| compound | space group | theory | remark | result |
|---|---|---|---|---|
| Sn2CaSe3 | Immm | AM05 | - | harmonic average of the effective mass of holes over crystal directions 0.141 m_0 |
| Sr2PtSe | R-3m | PBEsol | - | harmonic average of the effective mass of holes over crystal directions 0.261 m_0; GH 24.64 GPa; Hill Young's modulus EH 62.93 GPa; elastic stiffness constant C11 77.26 GPa; elastic stiffness constant C12 26.16 GPa |
| AgNa2P | Cmcm | mBJ | doubtful | harmonic average of the effective mass of holes over crystal directions 0.556 m_0 |
| CdLiRbO2 | P3m1 | r2SCAN | - | harmonic average of the effective mass of holes over crystal directions 1.077 m_0 |